Computed values

HSE06 run on CuPb2Li2B4O10 in C2/c finished: sizes of the largest moments within atomic spheres (Cu) = 0.75 μB
HSE06 run on PtRaCl5 in C2/c finished: sizes of the largest moments within atomic spheres (Pt) = 0.22 μB
HSE06 run on PdYF6 in P-1 finished: sizes of the largest moments within atomic spheres (Pd) = 0.64 μB, sizes of the largest moments within atomic spheres (F) = 0.10 μB
HSE06 run on ScTaVO6 in P42nm finished: sizes of the largest moments within atomic spheres (V) = 0.81 μB
HSE06 run on C16H16CuN4O8 in P-1 finished: sizes of the largest moments within atomic spheres (Cu) = 0.77 μB
HSE06 run on Ti2KCsBr8 in P-1 finished: sizes of the largest moments within atomic spheres (Ti) = 0.83 μB
HSE06 run on Mo4GaTe4Se4 in F-43m finished: sizes of the largest moments within atomic spheres (Mo) = 0.21 μB
HSE06 run on NiMnP2O8 in P2_1/m finished: sizes of the largest moments within atomic spheres (Mn) = 2.71 μB, sizes of the largest moments within atomic spheres (Ni) = 1.70 μB
HSE06 run on Cu2NaTeCl8 in P-1 finished: sizes of the largest moments within atomic spheres (Cu) = 0.36 μB
HSE06 run on InFe2Ba3O8 in P-3m1 finished: sizes of the largest moments within atomic spheres (Fe) = 3.44 μB, sizes of the largest moments within atomic spheres (O) = 0.12 μB
HSE06 run on WCoTeO6 in P2_12_12 finished: sizes of the largest moments within atomic spheres (Co) = 2.63 μB
HSE06 run on PdNi2Se2 in I4/mmm finished: sizes of the largest moments within atomic spheres (Ni) = 1.09 μB
HSE06 run on RbAgMnCl6 in C2 finished: sizes of the largest moments within atomic spheres (Mn) = 3.73 μB, sizes of the largest moments within atomic spheres (Ag) = 0.41 μB
HSE06 run on MnLi2O2F in P-1 finished: sizes of the largest moments within atomic spheres (Mn) = 3.29 μB
HSE06 run on CrNaBr4 in C2/m finished: sizes of the largest moments within atomic spheres (Cr) = 2.94 μB
HSE06 run on Mg2FeSbO6 in R3 finished: sizes of the largest moments within atomic spheres (Fe) = 4.03 μB, sizes of the largest moments within atomic spheres (O) = 0.12 μB
HSE06 run on Ce2BiON in I-4m2 finished: sizes of the largest moments within atomic spheres (Ce) = 0.57 μB
HSE06 run on V2CoHgO7 in C2 finished: sizes of the largest moments within atomic spheres (Co) = 2.63 μB
HSE06 run on manganous fluoride in Pa-3 finished: sizes of the largest moments within atomic spheres (Mn) = 4.31 μB [measured: MnF2 (rutile, P42/mnm): ordered moment 5 μB (for Mn)]
HSE06 run on Sc2CrVO6 in R3 finished: sizes of the largest moments within atomic spheres (Cr) = 2.45 μB, sizes of the largest moments within atomic spheres (V) = 1.52 μB
HSE06 run on CeBr2Cl in P21/m finished: sizes of the largest moments within atomic spheres (Ce) = 0.99 μB
HSE06 run on natrochalcite-type Ni2NaH3S2O10 finished: sizes of the largest moments within atomic spheres (Ni) = 1.72 μB
HSE06 run on SrCu2Se2O6Cl2 in P2_1 finished: sizes of the largest moments within atomic spheres (Cu) = 0.75 μB
HSE06 run on CrBiNa2F8 in Cmmm finished: sizes of the largest moments within atomic spheres (Cr) = 2.41 μB